At the DD-r2SCANH level, ErNbO₄ (C2/c) (remark: 4f levels left out) shows a smallest vertical gap relative to the band gap E_g, both from DD-r2SCANH of 0.17 eV.

At the DD-r2SCANH with spin-orbit coupling level, chalcopyrite BeSnP₂ shows a smallest vertical gap relative to the band gap E_g, both from DD-r2SCANH of 0.16 eV.

At the DD-r2SCANH with spin-orbit coupling level, tetragonal SrTiO₃ (I4/mcm) shows a smallest vertical gap relative to the band gap E_g, both from DD-r2SCANH of 0.00 eV.

At the DD-r2SCANH with spin-orbit coupling level, wurtz-stannite Li₂CdGeO₄ shows a smallest vertical gap relative to the band gap E_g, both from DD-r2SCANH of 0.13 eV.

At the DD-r2SCANH with spin-orbit coupling level, Ti₂SnO₆ (P3̄1m) shows a smallest vertical gap relative to the band gap E_g, both from DD-r2SCANH of 0.48 eV.

According to DD-r2SCANH, ScAlO₃ perovskite has a smallest vertical gap relative to the band gap E_g, both from DD-r2SCANH of 0.17 eV.

According to DD-r2SCANH with spin-orbit coupling, CuAlGeSe₄ (I4̄) has a smallest vertical gap relative to the band gap E_g, both from DD-r2SCANH of 0.06 eV.

At the DD-r2SCANH with spin-orbit coupling level, SrHf₄N₆ (Cmcm) shows a smallest vertical gap relative to the band gap E_g, both from DD-r2SCANH of 0.00 eV.